Compound; Space group; System; Theory; Remark; Result
Ge (Fd-3m) with Tl on 3.12% of the Ge sites (1.4×10²¹ cm⁻³); -; periodic array of neutral dopants, at the undoped r2SCAN lattice, no spin-orbit coupling, conduction band edge taken at L; HSE06 on r2SCAN geometries; "this method missed its lab check; the band edge that is followed isn't the host's outermost in this method"; calculated Δ(E_C − E_V) on doping for the host-like band edges -0.182 eV
Ca in place of Al at the 180° domain wall on (21-30) in wurtzite AlN; -; an IDB* with a kink every 2½ cells, whose step moves those kinks, charge -1, one defect per 82 Å² of wall; LDA on r2SCAN+rVV10 geometries; not checked against measurements; ΔE‡ for motion of the undefected domain wall, same area of wall 0.976 eV
gas-phase dissociative electron attachment e⁻ + WCl5(OiPr) → WCl4(OiPr)⁻ + Cl; -; -; PBE0-D3(BJ)//ωB97X-D3(BJ); not checked against measurements; thermodynamic energy threshold E_thr at 0 K -0.33 eV
amorphous multicomponent oxide with In, Ga and Zn cations in a mole ratio of 10:1:1; -; "O atom (bonded to 4 In; 3.76 Å from the defect) at interstitial H (charge -1; as a hydroxyl; nearest metals In at 2.6 Å, Zn at 2.6 Å, In at 2.7 Å, In at 2.8 Å and Zn at 2.9 Å)"; r2SCAN; "such values missed their lab check; a learned potential made the glass; it may ionize in a larger cell; metals trap two of the electrons, and in HSE06 such forms are almost never as stable as charge +1"; "¹⁷O C_Q 1.76 MHz; EFG tensor asymmetry 0.70"
Ta₂N (tantalum heminitride); No. 162; neutral vacancy on the tantalum sublattice, rich limits set by the pure elements or spontaneous vacancies, ignoring other compounds; RPBE on r2SCAN geometries; not checked against measurements; "E_f (Ta-rich) 2.24 eV; E_f (N-rich) 1.06 eV"
aqueous reaction of [OsO₄(OH)]⁻ with H₂O to give [OsO₄(OH)₂]²⁻ and H⁺; -; -; ωB97M-V/C-PCM//B3LYP-D4 with no outer waters and a literature proton hydration energy; the same calculation in ωB97M-V/SMD missed its lab check; pK_a at 25 °C 25.7
α-cristobalite SiO₂(101) at a single-silanol coverage of 4.9 groups/nm²; -; etch step (*O)3Si(SH) + HF(g) → (*O)3SiF + H2S(g) (HF replacing SH), 1.63 nm² cell; transition-state theory on HSE06-D3(BJ)//r2SCAN+rVV10 with a ωB97M-V cluster correction; r2SCAN+rVV10 missed its lab check on barriers; "common logarithm of the rate in s⁻¹ per empty site for crossing the barrier from the gas at 1 Torr and 25 °C -15.1; common logarithm of the rate in s⁻¹ per empty site for crossing the barrier from the gas at 1 Torr and 250 °C -7.5; common logarithm of the rate in s⁻¹ per empty site for crossing the barrier from the gas at 1 Torr and 600 °C -3.3; log base 10 of the per-second reaction rate constant of the adsorbed species at 25 °C -12.5; log base 10 of the per-second reaction rate constant of the adsorbed species at 250 °C -1.8; log base 10 of the per-second reaction rate constant of the adsorbed species at 600 °C 3.9"
free-standing ZrO₂ slab (parent phase: monoclinic P21/c, orientation: (111), cation layers: 5); -; with 4 HF taken up on each face per 49 Å² cell; PBEsol on r2SCAN+rVV10 geometries; not checked against measurements; "surface energy per unit area (mean of both faces, relative to the crystal and free HF at 0 K) -0.83 J m⁻²; energy above the monoclinic bulk (space group P21/c), with HF referenced to the free molecule at 0 K -255.9 meV per cation; [E(slab + n HF) − E(bare slab) − n E(HF)]/n -1.629 eV"
bare TiN(100) slab; -; "reaction [C5H8O2]H* + RuO4 → [C5H8O2]ORuO2(OH)* at a full inhibitor layer of pivalic acid (bound by tBuCOOH → C5H9O2* + ½ H2; 3.9 per nm²), 1.78 nm² cell, gas at 10 Pa"; transition-state theory on r2SCAN+rVV10; "not checked against measurements; an unconfirmed saddle; each molecule is taken to wait as the bound ion; its electronic state is in doubt; the adsorbed precursor is ionized, so this holds only at about one per cell; the reference layer relaxed to a lower form; with estimated vibrations"; "log10(r_net / s⁻¹) per site at 150 °C, competing reactions neglected -6.7; log10(r_net / s⁻¹) per site at 250 °C, competing reactions neglected -4.8; log10(r_net / s⁻¹) per site at 350 °C, competing reactions neglected -4.3"
Ta (tantalum metal); No. 229; freestanding 0.7 nm (110) film, 3 atomic layers, with 6.5 Cl atoms/nm² adsorbed in an ordered layer on the top face, 300 K, current along [1-1-1]; PBEsol on rescaled r2SCAN geometries; not checked against measurements; "Sharvin conductance per unit width 9.35 G₀/nm; Sharvin conductance per unit cross section G_Sh/A 1.04 ×10¹⁵ S/m²; (G_bal/A)/(G_bal/A)_bulk 0.578; σ/σ_bulk in the constant relaxation time approximation with τ = τ_bulk 0.401; ballistic conductance relative to the clean film along the same crystal direction 0.714"
reaction HfCl₃(OAc)(g) + e⁻ → HfCl₂(OAc)⁺(g) + Cl⁻(g) + e⁻; -; -; r2SCAN-D4//ωB97X-D3(BJ); not checked against measurements; thermodynamic energy threshold E_thr at 0 K 7.97 eV
cubic indium(III) phosphide; No. 216; diffusion of interstitial ruthenium, path: the lowest for long-range travel, charge 0; r2SCAN; "a rival form or path lies close; this method missed its lab check"; "lowest principal component of the activation elastic dipole tensor, transition state minus the orientation average of the ground state (positive if the crystal expands) -2.2 eV; intermediate principal value of the saddle-point elastic dipole tensor relative to the orientation-averaged ground state (positive = expansive) 0.3 eV; highest principal value of the activation elastic dipole tensor (saddle point minus orientation-averaged ground state, positive for expansion) 4.4 eV"
monoclinic P21/c Hf₀.₅Zr₀.₅O₂ with 3.12% cation-site Ca doping and 1.56% of O sites vacant for charge compensation; -; clamped to the polar phase's (111) plane at -1% biaxial strain, in its own lowest orientation, one quasi-random Zr16Hf15CaO63 cell; r2SCAN+rVV10; the monoclinic phase is strongly distorted; "effective coordination number of Ca 5.8; mean Ca bond length 2.281 Å; effective coordination number of Hf 6.3; mean Hf bond length 2.110 Å; effective coordination number of Zr 6.3; mean Zr bond length 2.129 Å"
gas-phase ion-pair formation e⁻ + Ir(acac)3 → Ir(acac)2⁺ + acac⁻ + e⁻; -; acac: acetylacetonato; PBE0-D3(BJ)//ωB97X-D3(BJ); "not checked against measurements; an electronic state is unsure"; thermodynamic energy threshold E_thr at 0 K 7.33 eV
gaseous TiF3(NMe2); -; name: (dimethylamido)trifluorotitanium; binary-encounter-Bethe (BEB) theory on Hartree-Fock orbitals with an ωB97M-V threshold; "not checked against measurements; Hartree-Fock's electronic state may differ from DFT's"; "electron-impact TICS at 70 eV 11.9 Å²; electron-impact TICS at 100 eV 12.4 Å²; electron-impact TICS at 200 eV 10.8 Å²; electron-impact TICS at 500 eV 6.87 Å²; electron-impact TICS at 1000 eV 4.31 Å²"
ordered Hf₀.₅Zr₀.₅O₂; No. 65; bromine atom occupying an oxygen lattice site, on the 4g site with 1 Hf + 2 Zr neighbours at a mean 2.10 Å; DD-RSH-CAM; "a lower state may be missing; a charge may not be stable; this method missed its lab check on levels"; "E_ZPL (hole capture, initial charge 0) 5.78 eV; Franck–Condon shift for hole capture at charge 0 0.84 eV; average phonon energy for hole capture in charge state 0 76 meV; lower bound on the electron–phonon coupling strength (Huang–Rhys S) for hole capture at defect charge 0 11.1; classical hole capture barrier (q = 0) 7.26 eV; E_em (radiative h⁺ capture, initial charge 0) 4.94 eV"
Ir(CH₂CHCH₂)(ads) → Ir(CH₂CHCH)(ads) + H(ads) on the Ir(111) surface; -; -; r2SCAN+rVV10//rev-vdW-DF2; the same calculation in rev-vdW-DF2 missed its lab check; forward activation barrier from the adsorbed reactant 0.84 eV
amorphous multicomponent oxide with In, Ga and Zn cations in a mole ratio of 1:3:6; -; "In atom (bonded to 6 O; 3.80 Å from the defect) at an O vacancy (charge 0; the missing O was bonded to 2 Ga and 1 Zn; nearest metals Ga at 1.3 Å, Ga at 1.3 Å, Zn at 3.0 Å, Zn at 3.0 Å and Zn at 3.5 Å)"; LAK on r2SCAN geometries; "such values missed their lab check, which had only other elements; a learned potential made the glass; includes a lasting rearrangement of the glass"; ¹¹⁵In nuclear quadrupole coupling constant (C_Q) -230 MHz
4H-carborundum; -; hafnium atom occupying a silicon lattice site, 4H polytype, quasi-cubic (k) Si site, neutral; r2SCAN; -; "interatomic separation r(Hf-C) for the 3 C atoms closest to Hf 2.09 Å; Hf–C stretching force constant for the 3 nearest C neighbors 15.3 eV/Å²; Hf–C distance (4th nearest C atom) 2.11 Å; Hf–C stretching force constant for the 4th nearest C atom 13.6 eV/Å²"
a-InGaZnO₄ (low density, 5.24 g/cc); -; "O atom (bonded to 1 In and 3 Zn; 3.44 Å from the defect) at an O vacancy (charge 0; the missing O was bonded to 2 Ga and 1 Zn; nearest metals Zn at 1.4 Å, Ga at 1.7 Å, Ga at 2.8 Å, Ga at 3.6 Å and In at 3.7 Å)"; r2SCAN; "not checked against measurements; a learned potential made the glass; with the core hole its sign may differ"; "O 1s binding energy shift without final-state effects, relative to the O average in the defect-free film 0.43 eV; change in the atom's initial-state O 1s binding energy on introducing the defect 0.10 eV"
one silver atom on an unsupported InSe monolayer with one selenium vacancy on the upper side; -; where it lands from below; r2SCAN+rVV10; this method missed its lab check; z coordinate relative to the sheet's mid-plane -4.10 Å
splitting of chemisorbed AlCl₃ into adsorbed AlCl₂ and a chlorine adatom on Al-terminated Al₃Ta(110); -; -; rev-vdW-DF2; -; "Al–Cl distance in the transition state, breaking bond 5.23 Å; ν_imag of the transition state (magnitude, slab frozen) 23 cm-1; net atomic Bader charges summed over the adsorbate in the transition state -1.22 e; ZPE correction to the forward barrier -0.02 eV"
polar orthorhombic (Pca21) ZrO2 with Pb on 3.12% of the cation sites and compensating vacancies on 1.56% of the O sites; -; stress-free, one quasi-random Zr31PbO63 cell; PBEsol; not checked against measurements; "unit-cell dimension a 5.272 Å; b-axis lattice constant 5.047 Å; c-axis lattice parameter 5.089 Å"
*Mo(CH₂CHCCH₂) → *Mo + *CH₂CHCCH₂ on Mo(110); -; -; harmonic transition-state theory on r2SCAN+rVV10//rev-vdW-DF2; the same calculation in rev-vdW-DF2 missed its lab check on barriers; 300 °C reverse rate constant per site at unit coverages, log10(k/s⁻¹) 6.7
non-polar orthorhombic HfO₂ (space group Pbcn) doped with 6.25 cat.% Sc and charge-balanced by oxygen vacancies on 1.56% of oxygen sites; -; clamped to the polar phase's (001) plane at -3% biaxial strain, in its own lowest orientation, one quasi-random Hf30Sc2O63 cell; PBEsol; not checked against measurements; energy relative to the polar orthorhombic Pca2_1 film 18.0 meV per formula unit
unmodified tungsten (110); -; ordered monolayer of the alcohol C8H18O (R-OH → RO* + ½ H2, R = octyl); BEEF-vdW on rev-vdW-DF2 geometries; "not checked against measurements; a small difference, which magnifies errors"; "grafting energy per additional molecule between grafting densities of 3.54 and 4.04 nm⁻² (negative = favourable) -1.8 eV; grafting energy per additional molecule between grafting densities of 4.04 and 4.72 nm⁻² (negative = favourable) -1.5 eV"
second transition state in the aqueous cleavage of the Si-O bond of Si(CH3)(OH)2-OSiH3 (a cluster model of a low-k organosilicate) by water (helped by F⁻); -; "3 further explicit waters, etchant at 1 mol/L, associative path; at this point: Si-O breaks and H transfer"; ωB97M-V/SMD//B3LYP-D4; -; "Si-O Wiberg bond order (bond to the leaving group) 0.23; intrinsic atomic orbital (IAO) charge on the Si center 1.79 e; IAO charge on the leaving O -1.05 e"
gas-phase reaction BiH2(NHMe) → BiH + MeNH2; -; -; ωB97M(2)//PBE0-D3(BJ); "not checked against measurements; the products need a change of spin"; ΔH‡_298K for a single step 147.2 kJ/mol
gaseous FeH2⁻; -; quartet, anion of: iron dihydride; ωB97X-D3(BJ); -; "Hirshfeld partial charge on iron -0.44 e; Hirshfeld atomic charge of each H -0.28 e; Hirshfeld atomic spin population of iron 2.99; spin population (Hirshfeld) of each hydrogen atom 0.01"
Zr5AgSb3; P63/mcm; r2SCAN structure; r2SCAN+SOC + Boltzmann transport with a constant relaxation time; "the same calculation in r2SCAN missed its lab check on Hall coefficients for a constant mean free path; so anisotropic that a polycrystal's value can lie far from the mean"; "ordinary low-field Hall coefficient R_H for B ∥ a at 295 K (negative for electrons) -2.71 ×10⁻¹⁰ m³/C; ordinary Hall resistivity per unit field ρ_H/B at 295 K for weak B along c (negative for electron-like conduction) -25.9 ×10⁻¹⁰ m³/C; direction-averaged ordinary low-field Hall coefficient R_H at 295 K (negative for electrons) -10.4 ×10⁻¹⁰ m³/C"
diamond cubic elemental silicon; No. 227; hafnium at a substitutional site, in its lowest form at each charge; HSE06; -; "relaxation volume in charge state 0 15.3 Å³; strain derivative of the formation energy in charge state 0 under tensile biaxial strain in the (001) plane -117 meV/%; dE_f/dε (uniaxial stress ∥ [110], tensile ε > 0, q = 0) -55 meV/%"
the gas-phase reaction Y(NEtMe)3 → YH(NEtMe)2 + MeN=CHMe; -; -; r2SCAN-D4//PBE0-D3(BJ); "not checked against measurements; the saddle lies below the separated products"; ΔH‡_298K for a single step 80.6 kJ/mol